{"compound": "ordered BiSbS0.5Te0.5Se2", "space_group": "Pm", "system": "nanosheet, 1-layer-thick film", "method": "r2SCAN+rVV10", "theoretical band gap [eV]": 0.97}
{"compound": "rhombohedral nickel sulphide(11-20)", "system": "slab thickness = 4.7 Å", "method": "SevenNet-l3i5 (machine-learned potential)", "surface energy [J/m2]": 0.47}
{"compound": "silver aluminum ditelluride", "space_group": "Pm", "system": "Cd_Ag (site 2 of 4), 1 out of 8", "method": "r²SCAN", "density of states within about 0.4 eV of the Fermi level [states/eV per atom]": 0.404}
{"compound": "Zr3Sn3N8", "space_group": "R-3m", "method": "PBEsol", "density [g/cm³]": 6.571, "mean distance to the nearest neighbour [Å]": 2.121, "lattice constant a [Å]": 6.443, "lattice constant c [Å]": 15.64, "mean distance from Zr to its 6 nearest neighbours [Å]": 2.197}